Computed values

| Compound | Symmetry | System | Functional | Result |
|---|---|---|---|---|
| Mg6LaSc | P4/mmm | - | hybrid DFT (HSE06) | density of states within about 0.2 eV of the Fermi level 0.434 states/eV per atom |
| CrTi2 | Cmcm | - | TPSS | density of states within about 0.2 eV of the Fermi level 1.378 states/eV per atom |
| Ga3AuSr2 | P-6m2 | - | hybrid DFT (HSE06) | density of states within about 0.2 eV of the Fermi level 0.564 states/eV per atom |
| GaVTa | Imma | biaxial ε_∥ = -1%, (100) plane | HSE12s | density of states within about 0.2 eV of the Fermi level 0.500 states/eV per atom; energy relative to the unstrained cell 3.789 meV/atom; mean in-plane stress, positive in tension -4.158 GPa |